Calculated properties

| compound | symmetry | case | functional | remark | result | lab value |
|---|---|---|---|---|---|---|
| L12 UPb$_{3}$ | - | neutral U vacancy defect (Vac$_\text{U}$), cell size N$_{atoms}$ = 32 | hybrid DFT (HSE06) | not the ground state | average DOS within approximately ±0.4 eV of the Fermi level 0.567 states/eV per atom; electron spin polarization in an energy window around E$_{F}$ 15.08 %; net μ$_{spin}$ per cell 18.98 μ_B; maximum spin magnetic moment on a single atom 2.732 μ_B | - |
| (11-20)-oriented BaCu$_{2}$In surface | R-3m | film thickness 4.5 Å | PET-OMat-S (machine-learned potential) | - | γ$_{surf}$ 0.6 J/m^2 | - |
| (100)-oriented orthorhombic AISe surface | - | film thickness 7.3 Å | hybrid DFT (HSE06) | - | calculated lowest direct bandgap 1.965 eV | bulk AgInSe2 (chalcopyrite, I-42d): band gap = 1.23 eV |
| YWN$_{2}$ | Pnma | O atom occupying a N lattice site (O$_\text{N}$) (next to 3 W and 3 Y), 1 in every 16 substituted | r2SCAN+D3(BJ)-ATM | - | calculated gap between the highest occupied and lowest unoccupied levels 0.000 eV | - |
| W$_{7}$Mo | R-3m | neutral W vacancy defect (Vac$_\text{W}$) (site 2 of 3), 32-atom supercell, Mo-rich conditions | r2SCAN+D3(BJ)+SOC | doubtful: it includes the strain energy of another functional's geometry | defect formation energy 3.8 eV | - |
| (10-10)-oriented Rb$_{2}$AgCoCl$_{6}$ surface | P-3m1 | film thickness 5.9 Å | WC | - | ionization potential (IP) 4.6 eV | - |
| (100)-oriented MgMnSi surface | P4/nmm | film thickness 9.5 Å | DFT-PBEsol | - | mean nearest-neighbour distance 2.480 Å; film thickness t from the outermost nuclear positions 7.732 Å; shortest nearest-neighbor distance 2.330 Å | - |
| MgZn4Se5 | I-4 | - | r2SCAN+D4+SOC | - | electron effective mass m* 0.14 mₑ | - |
| NbCrGaC | P63mc | - | DFT (r2SCAN) | - | E$_{form}$ -0.3 eV/atom | - |
| SrO6Cl2 | Fdd2 | S substituting for Cl, 1 in 8 | DD-r2SCANH | - | calculated gap between the highest occupied and lowest unoccupied levels 5.842 eV; net μ$_{spin}$ per cell 1 μ_B; maximum spin magnetic moment on a single atom 0.252 μ_B | - |
| Ca$_{5}$ZnO$_{6}$ | C2/m | - | DFT (r2SCAN) | - | average volume per atom 13 Å³ per atom | - |
| SbAsP6 | R3 | - | PET-OMat-S (machine-learned potential) | - | elastic stiffness constant C$_{44}$ 32.82 GPa; highest Γ-point phonon frequency of the simulation cell 384.6 1/cm; alloy formation enthalpy from the R3 parent compounds AsP$_{3}$ and SbP$_{3}$ 6.433 meV per atom; polycrystalline Poisson's ratio ν (Hill average) 0.231; v$_{L}$ (polycrystal) 4.025 km s⁻¹; polycrystalline shear wave velocity 2.380 km s⁻¹ | - |
| (110)-oriented BeCN$_{2}$ surface | I-42d | film thickness 13.6 Å | BEEF-vdW | - | ionization potential (IP) 6.8 eV | - |
| A15 V$_{3}$Al | - | - | PBEsol+SOC | - | average DOS within approximately ±0.4 eV of the Fermi level 1.518 states/eV per atom | - |
| (100)-oriented PrRuGe surface | P4/nmm | film thickness 4.2 Å | DFT-PBEsol | - | mean nearest-neighbour distance 2.473 Å; film thickness t from the outermost nuclear positions 2.304 Å; shortest nearest-neighbor distance 2.471 Å | - |
| Sc$_{2}$NiGa | P4/mmm | neutral Ni antisite on the Ga site (Ni$_\text{Ga}$), cell size N$_{atoms}$ = 32 | hybrid DFT (HSE06) | - | average DOS within approximately ±0.4 eV of the Fermi level 0.464 states/eV per atom | - |